Calculated properties

bare Si(100) in the p(2×2) buckled-dimer reconstruction, Cl atom (bonded to Si of the surface) of reacted ClF3 (split into Cl (on Si) and 3 × F (on Si)), adsorption density 0.85 nm⁻² / r²SCAN ΔSCF on r²SCAN+rVV10 geometries (remark: other products may be lower) / Cl 2p3/2 core-electron binding energy (CEBE) from the adsorbate-free substrate's vacuum level on a scale anchored to one measured line 203.96 eV
pristine Ir(111), Cl atom (bonded to 3 Ir of the surface) of reacted SnCl4 (split into Cl3Sn (on Ir) and Cl (on Ir)), adsorption density 0.98 nm⁻² / RPBE ΔSCF on r²SCAN+rVV10 geometries (remark: its lab check passed, but had no case like this; other products may be lower) / binding energy E_b of the chlorine 2p3/2 level with respect to the Fermi energy after calibration to one experimental line 198.80 eV
NH₂/NH-terminated β-Si₃N₄(0001) with 6.0 NH₂ nm⁻² and 6.0 NH nm⁻², Cl atom (in BCl2H5HfN3; bonded to B; one of 2 alike) of the adsorbed product of the step Hf-N-H* + BCl3 → Hf-N-BCl2* + HCl (earlier: HfCl4 binds at N-H and loses Cl as HCl, then NH3 replaces the grafted group's Cl with NH2, releasing HCl (three times)), adsorption density 0.67 nm⁻² / PBEsol ΔSCF on r²SCAN+rVV10 geometries (remark: its lab check passed, but had no case like this; the product may have lower forms) / Cl 2p3/2 core-electron binding energy (CEBE) from the adsorbate-free substrate's vacuum level on a scale anchored to one measured line 202.26 eV
amorphous HfO2 with 6.7 OH per nm², Cl atom (bonded to Zr, and to Hf of the surface; Cl-Zr 2.66 Å, Cl-surface Hf 2.68 Å) of intact adsorbed ZrCl4, coverage 0.84 per nm² / PBEsol ΔSCF on r²SCAN+rVV10 geometries (remark: its lab check passed, but had no case like this; one small patch, and a learned potential made the glass; a bond of the surface opens) / Cl 2p3/2 core-electron binding energy (CEBE) from the adsorbate-free substrate's vacuum level on a scale anchored to one measured line 203.05 eV
pristine Ru(0001), Cl atom (bonded to 3 Ru of the surface) of reacted SiMe2Cl2 (split into C2H6ClSi (on Ru) and Cl (on Ru)), adsorption density 0.99 nm⁻² / RPBE ΔSCF on r²SCAN+rVV10 geometries (remark: its lab check passed, but had no case like this; other products may be lower) / binding energy E_b of the chlorine 2p3/2 level with respect to the Fermi energy after calibration to one experimental line 198.96 eV
hydroxylated (0001) surface of α-Al₂O₃ with a bridging OH density of 15.3 nm⁻², Cl atom (in BCl; bonded to B) of the adsorbed product of the step O-H* + O-BCl2* → (O)2BCl* + HCl (earlier: BCl3 binds at O-H and loses Cl as HCl), adsorption density 0.73 nm⁻² / PBEsol ΔSCF on r²SCAN+rVV10 geometries (remark: its lab check passed, but had no case like this; the product may have lower forms) / Cl 2p3/2 core-electron binding energy (CEBE) from the adsorbate-free substrate's vacuum level on a scale anchored to one measured line 204.03 eV
α-cristobalite SiO2(101) with 4.9 single silanols per nm², Cl atom (in Cl2HHf; bonded to Hf; one of 2 alike) of the adsorbed product of the step O-HfCl3* + H2 → O-HfHCl2* + HCl (earlier: HfCl4 binds at O-H and loses Cl as HCl), coverage 0.61 per nm² / PBEsol ΔSCF on r²SCAN+rVV10 geometries (remark: its lab check passed, but had no case like this; the product may have lower forms) / Cl 2p3/2 core-electron binding energy (CEBE) from the adsorbate-free substrate's vacuum level on a scale anchored to one measured line 204.66 eV
clean (110)-oriented NiAl surface, Cl atom (bonded to Ti, and to Al of the surface; one of 4 alike) of intact adsorbed TiCl4, adsorption density 1.08 nm⁻² / RPBE ΔSCF on r²SCAN+rVV10 geometries (remark: its lab check passed, but had no case like this) / binding energy E_b of the chlorine 2p3/2 level with respect to the Fermi energy after calibration to one experimental line 198.75 eV
fully oxygen-covered TiN(111), with the O adatoms extending the N sublattice and a third of them carrying H, Cl atom (bonded to Mo; accepting an H bond from O; one of 3 alike) of intact adsorbed MoCl5, adsorption density 1.08 nm⁻² / RPBE ΔSCF on r²SCAN+rVV10 geometries (remark: its lab check passed, but had no case like this; an idealized termination; may be in another magnetic state; a bond of the surface opens) / binding energy E_b of the chlorine 2p3/2 level with respect to the Fermi energy after calibration to one experimental line 197.50 eV
clean (110)-oriented GaAs surface, Cl atom (bonded to Ga of the surface) of reacted SiCl4 (split into Cl3Si (on As) and Cl (on Ga)), adsorption density 0.74 nm⁻² / r²SCAN ΔSCF on r²SCAN+rVV10 geometries (remark: its lab check passed, but had no case like this; other products may be lower) / Cl 2p3/2 core-electron binding energy (CEBE) from the adsorbate-free substrate's vacuum level on a scale anchored to one measured line 202.87 eV
clean (110)-oriented RuAl surface, Cl atom (in Cl3MoO; bonded to Mo, and to Al and Ru of the surface) of reacted MoOCl4 (split into Cl3MoO (on Al and Ru) and Cl (on Al and Ru)), adsorption density 1.00 nm⁻² / r²SCAN ΔSCF on r²SCAN+rVV10 geometries (remark: its lab check passed, but had no case like this; other products may be lower) / binding energy E_b of the chlorine 2p3/2 level with respect to the Fermi energy after calibration to one experimental line 198.53 eV
gaseous aluminium trichloride dimer (Al2Cl6), Cl atom (bonded to Al; one of 4 alike), isolated gas-phase molecule / RPBE ΔSCF on r²SCAN+rVV10 geometries (remark: its lab check passed, but lacked some of these elements) / Cl 2p3/2 CEBE (vs. vacuum, calibrated to one measured line) 206.06 eV / Cl 2p3/2 BE shift (reference: Cl attached to H in HCl vapor) -1.33 eV
pristine Rh(111), Cl atom (in Cl4Mo; bonded to Mo, and to 2 Rh of the surface; one of 2 alike) of the adsorbed product of the step MoCl5 → MoCl4* + Cl*, adsorption density 1.01 nm⁻² / PBEsol ΔSCF on r²SCAN+rVV10 geometries (remark: its lab check passed, but had no case like this; the product may have lower forms) / binding energy E_b of the chlorine 2p3/2 level with respect to the Fermi energy after calibration to one experimental line 198.69 eV
metal-insulator-metal stack of monoclinic (010) ZrO₂ with (001) TiN electrodes and an additional oxygen dose of 5.5 × 10¹⁴ atoms/cm², added Cl atom (bonded to 1 Ti at 2.39 Å and 2 Zr at 2.47 to 2.70 Å; 2.1 Å into the monoclinic ZrO2(010) from the electrode's outer plane) at Cl on O's site (2.1 Å into the monoclinic ZrO2(010) from the electrode's outer plane) in a stack / r²SCAN ΔSCF (remark: atoms' shifts narrowly missed their lab check; one small model of the interface; the oxide's binding energies are probably too high) / binding energy of the chlorine 2p3/2 core level from the Fermi energy, calibrated using one experimental line 199.27 eV
pristine Cu(111), Cl atom (in Cl5Si2; bonded to Si; Cl-Si 2.07 Å) of reacted Si2Cl6 (split into Cl5Si2 (on Cu) and Cl (on Cu)), adsorption density 1.14 nm⁻² / r²SCAN ΔSCF on r²SCAN+rVV10 geometries (remark: its lab check passed, but had no case like this; other products may be lower) / binding energy E_b of the chlorine 2p3/2 level with respect to the Fermi energy after calibration to one experimental line 199.66 eV
pristine W(110), Cl atom (in Cl3MoO; bonded to Mo, and to 2 W of the surface) of the adsorbed product of the step MoOCl4 → MoOCl3* + Cl*, adsorption density 0.88 nm⁻² / RPBE ΔSCF on r²SCAN+rVV10 geometries (remark: its lab check passed, but had no case like this; not fully relaxed in its magnetic state; the product may have lower forms) / binding energy E_b of the chlorine 2p3/2 level with respect to the Fermi energy after calibration to one experimental line 199.22 eV
clean (110)-oriented InP surface, Cl atom (bonded to Hf, and to In of the surface; one of 2 alike) of intact adsorbed HfCl4, adsorption density 0.68 nm⁻² / HSE06 ΔSCF on r²SCAN+rVV10 geometries (remark: its lab check passed, but had no case like this) / Cl 2p3/2 core-electron binding energy (CEBE) from the adsorbate-free substrate's vacuum level on a scale anchored to one measured line 203.84 eV
4H-SiC(0001) with a monolayer of OH (one on each top Si site), Cl atom (bonded to Al; accepting an H bond from O) of intact adsorbed AlMe2Cl, adsorption density 1.02 nm⁻² / r²SCAN ΔSCF on r²SCAN+rVV10 geometries (remark: its lab check passed, but had no case like this; an idealized termination) / Cl 2p3/2 core-electron binding energy (CEBE) from the adsorbate-free substrate's vacuum level on a scale anchored to one measured line 203.23 eV
AlN(10-10), with one OH on each top Al and one H on each top N, Cl atom (bonded to Hf; one of 4 alike) of intact adsorbed HfCl4, coverage 1.08 per nm² / HSE06 ΔSCF on r²SCAN+rVV10 geometries (remark: its lab check passed, but had no case like this; the surface is metastable, as it has a lower form) / Cl 2p3/2 core-electron binding energy (CEBE) from the adsorbate-free substrate's vacuum level on a scale anchored to one measured line 203.19 eV
uncovered, distorted (100) face of TaN in its cubic phase, Cl atom (bonded to Ta of the surface) of reacted SiMe3Cl (split into C3H9Si (on Ta) and Cl (on Ta)), adsorption density 0.65 nm⁻² / r²SCAN ΔSCF on r²SCAN+rVV10 geometries (remark: its lab check passed, but had no case like this; the thin slab distorts; the surface is metastable, as it has a lower form; the slab is probably too thin, so it may be 0.4 eV off; other products may be lower) / binding energy E_b of the chlorine 2p3/2 level with respect to the Fermi energy after calibration to one experimental line 198.47 eV
clean CoSi₂(111) with the surface stacking sequence Si/Co/Si, Cl atom (bonded to Ti; Cl-Ti 2.22 Å) of intact adsorbed TiCl4, adsorption density 0.91 nm⁻² / r²SCAN ΔSCF on r²SCAN+rVV10 geometries (remark: its lab check passed, but had no case like this; at best metastable, as a reacted form is lower) / binding energy E_b of the chlorine 2p3/2 level with respect to the Fermi energy after calibration to one experimental line 198.15 eV
TiN(001)/a-HfO₂/TiN(001) stack with 5.2 extra O atoms per nm², added Cl atom (bonded to 4 Ti at 2.40 to 2.55 Å and 1 Hf at 2.90 Å; in the electrode's outer plane) at Cl on N's site (in the electrode's outer plane) in a stack / LAK ΔSCF on r²SCAN geometries (remark: atoms' shifts narrowly missed their lab check; one small model of the interface; the stack has a lower, rebuilt form; includes a wider rearrangement of the stack; atoms move off their sites; the oxide's binding energies are probably too high) / binding energy of the chlorine 2p3/2 core level from the Fermi energy, calibrated using one experimental line 200.26 eV
amorphous InGaZnO₄ bearing 6.9 OH groups per square nanometer, Cl atom (bonded to Hf; accepting an H bond from O; Cl-Hf 2.54 Å; one of 3 alike) of intact adsorbed HfCl4, adsorption density 0.86 nm⁻² / HSE06 ΔSCF on r²SCAN+rVV10 geometries (remark: its lab check passed, but had no case like this; one small patch, and a learned potential made the glass; the surface is metastable, as it has a lower form; a bond of the surface opens) / Cl 2p3/2 core-electron binding energy (CEBE) from the adsorbate-free substrate's vacuum level on a scale anchored to one measured line 202.76 eV
bare Ge(100) in the p(2×2) buckled-dimer reconstruction, Cl atom (bonded to Ge of the surface) of the adsorbed product of the step MoO2Cl2 → MoO2Cl* + Cl*, adsorption density 0.78 nm⁻² / r²SCAN ΔSCF on r²SCAN+rVV10 geometries (remark: its lab check passed, but had no case like this; the product may have lower forms) / Cl 2p3/2 core-electron binding energy (CEBE) from the adsorbate-free substrate's vacuum level on a scale anchored to one measured line 203.01 eV
pristine Mo(110), Cl atom (bonded to 3 Mo of the surface) of the adsorbed product of the step TiCl4 → TiCl3* + Cl*, adsorption density 0.89 nm⁻² / RPBE ΔSCF on r²SCAN+rVV10 geometries (remark: its lab check passed, but had no case like this; the product may have lower forms) / binding energy E_b of the chlorine 2p3/2 level with respect to the Fermi energy after calibration to one experimental line 199.41 eV
pristine Co(0001), Cl atom (in ClSi; bonded to Si) of reacted Si2Cl6 (split into Cl3Si2 (on Co) and 3 × Cl (on Co)), adsorption density 1.19 nm⁻² / PBEsol ΔSCF on r²SCAN+rVV10 geometries (remark: its lab check passed, but had no case like this; other products may be lower) / binding energy E_b of the chlorine 2p3/2 level with respect to the Fermi energy after calibration to one experimental line 199.17 eV